compound, system, theory, remark, result
hydroxylated m-ZrO₂(1̄11) at a bridging OH coverage of 4.5 nm⁻², "Si atom (bonded to H and 3 N) of intact adsorbed SiH(NMe2)3, surface coverage 0.75 nm⁻²", r2SCAN+rVV10, a bond of the surface opens, Si-H bond distance 1.47 Å; d_min(Si–N) 1.72 Å; d_max(Si–N) 1.78 Å; height h above the top non-H atom of the adsorbate-free slab 1.8 Å
α-cristobalite SiO₂(101) surface with 4.9 single silanol groups per nm², "Si atom (in C4H12NO3Si; bonded to 2 H and N, and to O of the surface) of the adsorbed product of the step O-SiH2(NEt2)* + O3 → O-SiH2(NEtCHMe-OOOH)* (earlier: SiH2(NEt2)2 binds at O-H and loses NEt2 as HNEt2), surface coverage 0.61 nm⁻²", r2SCAN+rVV10, the product may have lower forms, Si-H bond distance 1.48 Å; Si-N bond distance 1.73 Å; bond length between adsorbate Si and surface O 1.63 Å; height h above the top non-H atom of the adsorbate-free slab 1.5 Å
clean m-HfO₂(1̄11), "Si atom (bonded to H and 3 C) of intact adsorbed SiHMe3, surface coverage 0.76 nm⁻²", r2SCAN+rVV10, -, Si-H bond distance 1.51 Å; Si-C bond distance 1.86 Å; height h above the top non-H atom of the adsorbate-free slab 1.9 Å